First-principles data

Crystal  Case  Theory  Remark  Zero-field surface-normal polarization of the local structure at mid-thickness (cubic fluorite taken as P = 0) [μC/cm²]  Electric displacement field at the center of the film [μC/cm²]  out-of-plane strain ε_33 at the film's midplane (reference: bulk at the same in-plane lattice) [%]  Mean cation–anion relative polar displacement along the plane normal in the bulk [Å]
short-circuited TiN(111)/Hf0.5Zr0.5O2(001)/TiN(111) capacitor with a polar Pca2_1 film and Ti-terminated electrodes  8 cation planes thick, ordered alloy, rock-salt TiN strained to fit the film, abrupt single-domain model, polarization counted from cubic fluorite, with Ta in place of all the outermost cations and 1/2 O added for each outermost cation at its top interface, polarized away from the top interface  r2SCAN+rVV10  not checked against measurements; the film became distorted at an interface  45.4  42.9  0.3  0.29